transition-state theory on optB88-vdW//r2SCAN+rVV10 (no better than guessing on published processes) predicts that the initial uptake of trichloro(cyclopentadienyl)hafnium after the inhibitor (dimethylamino)trimethylsilane (100 Pa; a layer with a one-molecule gap in each cell wherever it stays) on clean Ru(0001) compared with amorphous HfO2 with an OH density of 6.7 nm⁻² (gas-phase precursor at a pressure of 10 Pa) (remark: r2SCAN+rVV10 missed its lab check on sticking probabilities; first steps on ideal surfaces, not a film's selectivity; one patch of a glass that a learned potential made; the limits are for a further step that takes 1 s or no time; this approach missed its lab check on selectivity; uptake on HfO2 is rough; uptake on Ru(0001) may be too high) has a lower limit of log10 of the uptake rate on Ru(0001) over that on HfO2 (150 °C) of 0.0 and a upper limit of log10 of the uptake rate on Ru(0001) over that on HfO2 (150 °C) of 2.5.